La2Zn3InAl4 (P-4m2), neutral In-on-La antisite defect (InLa), periodic cell with 30 atoms / r2SCAN meta-GGA / density of states within about 0.4 eV of the Fermi level: 0.295 states/eV per atom
WTi2SnS8 (C2/m), neutral interstitial W (W_{i}), periodic cell with 36 atoms / MS0 / density of states within about 0.4 eV of the Fermi level: 0.297 states/eV per atom
Co2Si (Pnma) / r2SCAN meta-GGA / density of states within about 0.4 eV of the Fermi level: 0.665 states/eV per atom / spin polarisation near the Fermi level: -32.08 % / largest spin moment on one atom: 1.076 μB
RhPt3Zn4 (P4/mmm), Zn-site Mg (MgZn), 1 out of 16 / HSE06 hybrid DFT / density of states within about 0.4 eV of the Fermi level: 0.165 states/eV per atom
MgPt2Ga (P63/mmc), neutral interstitial Pt (Pt_{i}), periodic cell with 32 atoms / r2SCAN meta-GGA / density of states within about 0.4 eV of the Fermi level: 0.342 states/eV per atom
Y3Ni8Ga (Cm), neutral Ga-on-Y antisite defect (GaY) (next to 1 Ga, 12 Ni and 3 Y), periodic cell with 36 atoms / SG4 / density of states within about 0.4 eV of the Fermi level: 0.821 states/eV per atom
V4TiNbGa4 (P4/m) / r2SCAN meta-GGA / density of states within about 0.4 eV of the Fermi level: 0.680 states/eV per atom / energy of mixing from V2NbGa2 and V2TiGa2 in the P4/mbm structure: -2.388 meV/atom
NiAs-type AlP (P63/mmc), Al-site Rh (RhAl), 1 out of 24 / HSE06 hybrid DFT / density of states within about 0.4 eV of the Fermi level: 0.095 states/eV per atom
Ni3Ti-type TiPt3 / r²SCAN+SOC / density of states within about 0.4 eV of the Fermi level: 0.498 states/eV per atom
Hf6IrPt (Pm-3) / vdW-DF-cx / density of states within about 0.4 eV of the Fermi level: 1.074 states/eV per atom
SrZnSn2 (P21/m) / r²SCAN+SOC / density of states within about 0.4 eV of the Fermi level: 0.231 states/eV per atom
GeSi11C2 (Cm), B substituting for C (site 1 of 2), 1 in 6 / HISS / density of states within about 0.4 eV of the Fermi level: 0.068 states/eV per atom